Computed values

compound	case	theory	remark	cant angle of the chains from the surface normal [degrees]
clean ZrN(100) surface	ordered monolayer of the thiol C12H26S (R-SH → RS* + ½ H2, R = dodecyl), 4.77 molecules per square nanometre, with 1 in the computational cell	rev-vdW-DF2	this kind of calculation missed its lab check; such tilts were far too large	28